Simulation summary

nitrided SiO2 on (001) silicon, added S atom (bonded to 2 Si at 2.12 to 2.16 Å with an angle of 110°; 0.4 Å into the Si from the interface) at a regular Si-Si bond with added S (charge 0; 0.9 Å into the Si from the interface) in a stack; r²SCAN ΔSCF on HSE06 geometries (remark: atoms' shifts narrowly missed their lab check; one small model of the interface); S 2p3/2 peak position in binding energy (zero at the Si VBM, one-point experimental calibration) 161.36 eV
bare InP(110), S atom (bonded to 2 H, and to In of the surface) of intact adsorbed H2S, coverage 0.68 per nm²; r²SCAN ΔSCF on r²SCAN+rVV10 geometries (remark: its lab check passed, but had no case like this); S 2p3/2 BE (vs. E_vac of the adsorbate-free surface, one-point calibration to experiment) 168.38 eV
zinc-blende ZnS(110) at 1 ML H2S (one per top Zn), a third of it split into SH and H, S atom (in C2H6S; bonded to H and C, and to Zn of the surface; donating an H bond to S) of reacted EtSH (bonded to the surface, from which H2S came loose), coverage 0.82 per nm²; r²SCAN ΔSCF on r²SCAN+rVV10 geometries (remark: its lab check passed, but had no case like this; the surface is metastable, as it has a lower form; other products may be lower); S 2p3/2 BE (vs. E_vac of the adsorbate-free surface, one-point calibration to experiment) 168.29 eV; S 2p3/2 chemical shift referenced to the substrate's own S 2p3/2 line 1.92 eV; initial-state component of the S 2p3/2 binding energy shift with respect to the substrate line 1.07 eV; final-state relaxation term in BE(S 2p3/2) − BE(substrate S 2p3/2) 0.85 eV
Ge(100)-p(2×2) (clean, buckled dimers), S atom (bonded to 2 H, and to Ge of the surface) of intact adsorbed H2S, coverage 0.78 per nm²; HSE06 ΔSCF on r²SCAN+rVV10 geometries (remark: its lab check passed, but had no case like this; less sure, as electrons probably drifted into a level that the hole pulls down); S 2p3/2 BE (vs. E_vac of the adsorbate-free surface, one-point calibration to experiment) 169.28 eV
AlN(0001) surface with three F atoms per four surface Al atoms, S atom (bonded to 2 H, and to Al of the surface; donating 2 H bonds to F) of intact adsorbed H2S, coverage 1.00 per nm²; HSE06 ΔSCF on r²SCAN+rVV10 geometries (remark: its lab check passed, but had no case like this; the slab has an unscreened polarization field; the slab's own field lowers the top's lines by roughly 0.55 eV against the substrate's; a bond of the surface opens); S 2p3/2 BE (vs. E_vac of the adsorbate-free surface, one-point calibration to experiment) 170.23 eV
hydroxylated alpha-phase Al2O3 (0001) with 15.3 × 10¹⁴ bridging OH groups per cm², S atom (in a molecule with no bond to the surface; bonded to H and C; accepting an H bond from O, donating an H bond to O) of intact adsorbed HexSH, coverage 0.73 per nm²; HSE06 ΔSCF on r²SCAN+rVV10 geometries (remark: its lab check passed, but had no case like this); S 2p3/2 BE (vs. E_vac of the adsorbate-free surface, one-point calibration to experiment) 167.60 eV
pristine TiN (100) facet, S atom (bonded to 2 O, and to Ti of the surface) of intact adsorbed SO2, coverage 0.86 per nm²; PBEsol ΔSCF on r²SCAN+rVV10 geometries (remark: its lab check passed, but had no case like this); S 2p3/2 binding energy (referenced to the Fermi level, calibrated to one measured line) 164.46 eV
HfO2/SiO2 gate stack on Si0.75Ge0.25(001) biaxially strained to Si, added S atom (bonded to 1 Si at 2.06 Å and 1 Ge at 2.31 Å with an angle of 96°; 0.1 Å into the Si0.75Ge0.25 from the Si0.75Ge0.25/SiO2 interface at the channel's upper face) at a Si dangling bond (backed by one Ge, one O and one Si) with added S (charge +1; at the Si0.75Ge0.25/SiO2 interface at the channel's upper face) in a stack; HSE06 ΔSCF (remark: atoms' shifts narrowly missed their lab check; one small model of the interface; the alloy is an ordered stand-in; the defect has rebonded away from its first site); sulfur 2p3/2 core-electron binding energy (ref. Si0.75Ge0.25 VBM, single-line experimental calibration) 161.83 eV
α-cristobalite SiO2 (101) with silanol number α_OH = 4.9 nm⁻² (single silanols), S atom (in a molecule with no bond to the surface; bonded to 2 C; accepting an H bond from O) of intact adsorbed Et2S, coverage 0.61 per nm²; PBEsol ΔSCF on r²SCAN+rVV10 geometries (remark: its lab check passed, but had no case like this); S 2p3/2 BE (vs. E_vac of the adsorbate-free surface, one-point calibration to experiment) 168.58 eV